* low-density non-crystalline InGaZnO₄ (mass density 4.75 g/cm³), Zn atom (bonded to 4 O; 2.13 Å from the defect) at an O vacancy holding one H (charge -1; as H on metal; the missing O was bonded to 1 Ga and 3 Zn; nearest metals Ga at 1.7 Å, Zn at 1.8 Å, Zn at 2.1 Å, Ga at 3.7 Å and In at 3.7 Å): DFT-r2SCAN (remark: such values missed their lab check; a learned potential made the glass; it may ionize in a larger cell; metals trap two of the electrons, and in HSE06 such forms are almost never as stable as charge +1) C_Q(⁶⁷Zn) 23.1 MHz, EFG tensor asymmetry 0.42
* a-In–Ga–Zn–O with cation ratio In:Ga:Zn = 1:1:4, Zn atom (bonded to 4 O; 2.15 Å from the defect) at an O vacancy (charge +2; the missing O was bonded to 1 In, 1 Ga and 2 Zn; nearest metals Ga at 2.0 Å, Zn at 2.1 Å, Zn at 2.6 Å, In at 2.7 Å and Zn at 3.2 Å): HSE06 on r2SCAN geometries (remark: such values missed their lab check; a learned potential made the glass; includes a lasting rearrangement of the glass) C_Q(⁶⁷Zn) 35.8 MHz
* a-In–Ga–Zn–O with cation ratio In:Ga:Zn = 1:3:6, Zn atom (bonded to 5 O; 2.42 Å from the defect) at interstitial H (charge +1; as a hydroxyl; nearest metals Zn at 2.4 Å, Zn at 2.5 Å, Zn at 2.7 Å, Ga at 2.9 Å and In at 2.9 Å): HSE06 on r2SCAN geometries (remark: such values missed their lab check; a learned potential made the glass) C_Q(⁶⁷Zn) -22.3 MHz